DFT results

vdW-DF predicts that the (100) surface of ScMnPt2 in I4/mmm (8.2 Å film) has a vacuum work function of 3.7 eV.

HSE06 gives the (11-20) surface plane of Al4AsSb3 in P3m1, no. 156 (10.6 Å thin film) a calculated Eg^dir of 1.900 eV.

PET-OMAD-S (machine-learned potential) gives CsTlCu2Ti2Se6 in Pm, no. 6 a mixing energy relative to TlCuTiSe3 and CsCuTiSe3 in the P21/m structure of 8.855 meV per atom.

HSEsol predicts that Ag2GeS3 in Cc has a conduction-band effective mass of 0.18 m_e.

r2SCAN gives CuAgMnSiS4 in I-4, no. 82 a conduction-band effective mass of 7.02 m_e.

WC gives CaYAuSn in F-43m, no. 216 (remark: doubtful: it includes the strain energy of another functional's geometry) a formation energy of -0.8 eV/atom.

HSE06+D3 gives a sheet of HfZrS2Se2 in P21/m (1 layer) an electron affinity of 5.0 eV.

optB86b-vdW gives As substituting for Ge (9-fold site) in Sc3Pd2Ge4 in C2/m (1 in 12) a density of states N(E) averaged over approximately EF ± 0.4 eV of 0.383 states/eV per atom.

PBEsol predicts that a neutral missing P atom (site 2 of 2) in In8N3P2As3 in Pm, no. 6 (32-atom host supercell) (remark: doubtful: the moment doesn't fit the electron count, so bands are partly filled on this k-mesh) has a net μ_spin per cell of 0.569 μ_B and a maximum site-projected spin moment of 0.031 μ_B.

HISS+SOC predicts that a nanosheet of BiSbSeTe2 in R-3m, no. 166 (number of layers: 1) has a calculated VBM–CBM gap of 0.7 eV.

SevenNet-l3i5 (machine-learned potential) gives a neutral missing Ni atom in AgCuNiSn in R-3m, no. 166 (32-atom simulation cell, with respect to the elemental phases) an E_form of -0.1 eV.

r2SCAN+SOC predicts that a P dopant on a S site (site 1 of 2) in Zn3S2Se in P6_3mc, no. 186 (substitution level 1/16) (remark: doubtful: it includes the strain energy of another functional's geometry) has a substitution energy of 2.5 eV.